| crystal | system | functional | remark | estimated residual outward kinetic energy of In after escape, for a recoil energy of 17.47 eV [eV] |
|---|---|---|---|---|
| bare bixbyite In2O3(111) | recoil ejection of In from the surface, kick 25° from the outward normal at a random open azimuth to the In atom, which has 5 In-O bonds to the surface and lies 0.87 Å below the highest atom, 1.78 nm² cell at 0 K | r2SCAN molecular dynamics | not checked against measurements; it probably comes clear as an ion, and the cost of making it neutral is counted | 0.57 |